Compound  Symmetry  System  Functional  ²⁷Al CQ [MHz]  Nuclear quadrupole coupling asymmetry η  Spin density integrated over the atom's Voronoi cell [electrons]  Local s-channel spin population (PAW-sphere projection) [electrons]  Site-projected net spin of p character (PAW sphere) [electrons]
wurtzite AlN  P63mc  Hf on Al's site next to Sc on Al's site, charge -1, spin 1, about Cs symmetry, nucleus: Al with 4 N at 1.88 to 1.90 Å, 5.39 Å from the atom with the most spin, mean of 2 alike  HSE06  1.91  0.19  0.003  0.001  0.001